| Compound | Symmetry | Case | Theory | Result |
|---|---|---|---|---|
| GeS3Sn | P2_1/c | P-on-S substitution (P_S) | the study of a defect (r2SCAN+rVV10, against HSE06's band edges, with one trapped carrier's self-interaction removed) | energy of formation of the defect with the Fermi energy at the gap centre, in the growth limit that favours it 0.34 eV |
| F2Sr2Te | I4/mmm | F monovacancy (V_F) | the study of a defect (r2SCAN+rVV10, against HSE06's band edges) | energy of formation of the defect with the Fermi energy at the gap centre, in the growth limit that favours it 0.47 eV |
| B2O4Zn | I-4 | Si-on-B substitution (Si_B) | the study of a defect (r2SCAN, against HSE06's band edges, with one trapped carrier's self-interaction removed) | energy of formation of the defect with the Fermi energy at the gap centre, in the growth limit that favours it 0.58 eV |
| H18Mg8Os3Si | Cmmm | Li-on-Mg substitution (Li_Mg) | the study of a defect (r2SCAN, against HSE06's band edges, with one trapped carrier's self-interaction removed) | energy of formation of the defect with the Fermi energy at the gap centre, in the growth limit that favours it 0.40 eV |
| YScS3 | Pnma | P on S's site | the study of a defect (r2SCAN+rVV10, against HSE06's band edges) | energy of formation of the defect with the Fermi energy at the gap centre, in the growth limit that favours it 1.13 eV |
| lithium gallium oxide Li3GaO3 | C222_1 | H interstitial (H_i) | the study of a defect (r2SCAN, against HSE06's band edges) | energy of formation of the defect with the Fermi energy at the gap centre, in the growth limit that favours it 0.63 eV |
| potassium hafnium chloride K2HfCl6 | I4/m | S-on-Cl substitution (S_Cl) | the study of a defect (r2SCAN+rVV10, against HSE06's band edges) | energy of formation of the defect with the Fermi energy at the gap centre, in the growth limit that favours it 1.26 eV; peak emission energy E_em 1.68 eV; defect capture barrier E_b (classical) 0.50 eV |
| thallium tin bromide TlSn2Br5 | I4/mcm | In-on-Sn substitution (In_Sn) | the study of a defect (r2SCAN+rVV10, against HSE06's band edges) | energy of formation of the defect with the Fermi energy at the gap centre, in the growth limit that favours it 0.37 eV; peak emission energy E_em 0.49 eV |
| BeAl2Se4 | I-4 | Mg on Al's site | the study of a defect (r2SCAN+rVV10, against HSE06's band edges, with one trapped carrier's self-interaction removed) | energy of formation of the defect with the Fermi energy at the gap centre, in the growth limit that favours it 0.32 eV |
| INSr2 | R-3m | Na-on-Sr substitution (Na_Sr) | the study of a defect (r2SCAN+rVV10, against HSE06's band edges) | energy of formation of the defect with the Fermi energy at the gap centre, in the growth limit that favours it 1.15 eV; defect PL peak position 1.71 eV |
| Tl2Cd3Br8 | R-3m | In on Cd's site | the study of a defect (r2SCAN+rVV10, against HSE06's band edges) | energy of formation of the defect with the Fermi energy at the gap centre, in the growth limit that favours it 0.23 eV |
| CuISe3 | Pmna | H interstitial (H_i) | the study of a defect (r2SCAN+rVV10, against HSE06's band edges) | energy of formation of the defect with the Fermi energy at the gap centre, in the growth limit that favours it 1.50 eV |
| rubidium tin chloride RbSn2Cl5 | I4/mcm | S-on-Cl substitution (S_Cl) | the study of a defect (r2SCAN+rVV10, against HSE06's band edges, with one trapped carrier's self-interaction removed) | energy of formation of the defect with the Fermi energy at the gap centre, in the growth limit that favours it 0.12 eV |
| lithium lanthanum iodide Li3LaI6 | C2/m | Te-on-I substitution (Te_I) | the study of a defect (r2SCAN+rVV10, against HSE06's band edges) | energy of formation of the defect with the Fermi energy at the gap centre, in the growth limit that favours it 1.02 eV; peak emission energy E_em 1.69 eV; defect capture barrier E_b (classical) 0.89 eV |
| cesium palladium bromide CsPdBr3 | P2_1/c | Se-on-Br substitution (Se_Br) | the study of a defect (r2SCAN+rVV10, against HSE06's band edges) | energy of formation of the defect with the Fermi energy at the gap centre, in the growth limit that favours it 0.89 eV; defect capture barrier E_b (classical) 1.37 eV |
| Al5As4P | Cmc2_1 | H interstitial (H_i) | the study of a defect (r2SCAN, against HSE06's band edges) | energy of formation of the defect with the Fermi energy at the gap centre, in the growth limit that favours it 1.78 eV |